Simulation summary

Compound  Space group  Case  Theory  Remark  Substitution energy [eV]
WMoSe4  -  Sb substituting for Se (next to 2 Mo and 1 W) in a sheet, 1 in 24  MACE-MPA-0 (machine-learned potential)  -  1.55
PdCoIr2Si8  Cmmm  Cu substituting for Ir, 1 in 4  DFT (r2SCAN)  -  2.11
body-centered cubic Nb  -  W_Nb, sublattice concentration 1/32  DFT (PBEsol)  -  -0.08
monoclinic Sc3InGa2N6  Cm  O_N (next to 1 Ga and 5 Sc), sublattice concentration 1/12  r2SCAN+rVV10  -  -2.17
cubic SrTiO3  Pm-3m  Pb substituting for Sr, 1 in 8  RPBE  doubtful: it includes the strain energy of another functional's geometry  4.03
monoclinic BaThTe4  C2/m  I_Te (next to 1 Te), sublattice concentration 1/24  DFT (PBEsol)  doubtful  -0.42
triclinic GeSi6  P1  Sb_Ge (site 1 of 2), sublattice concentration 1/4  DFT (PBE)  doubtful: it includes the strain energy of another functional's geometry  0.98
C15 CaAl2  Fd-3m  Cd_Al, sublattice concentration 1/32  r2SCAN+rVV10  doubtful  0.36
tetragonal BaSrTi2O6  P4mm  substitutional vanadium on the Ti site (6-fold site), sublattice concentration 1/6  AM05  doubtful: it includes the strain energy of another functional's geometry  2.38
wurtzite BN  -  S_N, sublattice concentration 1/18  r2SCAN+D4  doubtful: it includes the strain energy of another functional's geometry  8.87
tetragonal CaMnSi  P4/nmm  Ge_Si, sublattice concentration 1/8  DFT (r2SCAN)  doubtful: it includes the strain energy of another functional's geometry  -0.01
Ge-IV  -  As_Ge, sublattice concentration 1/32  LAK  doubtful: it includes the strain energy of another functional's geometry  0.33
rhombohedral Cd3HgTe4  R3m  Se_Te (site 1 of 4), sublattice concentration 1/16  DFT (PBE)  -  -0.23
trigonal Ga4Al3BN4As4  P3m1  Sb_As (next to 3 Al and 1 Ga), sublattice concentration 1/8  DFT-LDA  -  1.77
rhombohedral BiRuO3  R3c  Sn_Bi, sublattice concentration 1/6  RPBE  doubtful: it includes the strain energy of another functional's geometry  -0.26
C15 ZrV2  Fd-3m  Nb_Zr, sublattice concentration 1/8  DFT (r2SCAN)  -  -0.34